1. Si, complex of a substitutional Sn impurity and N in an interstitial position, q = +1, point group Cs: HSE06 at r2SCAN's lattice (remark: the structure may be metastable in r2SCAN) average distance between the defect N and its 3 neighbouring Si atoms in a supercell of 64 lattice sites sampled at a single k-point 1.735 Å